Calculated properties

Q: What does DFT-PBEsol give for antimony on the lead site in scrutinyite (lead dioxide) (1 out of 8)?
A: The ΔE_sub is -2.61 eV.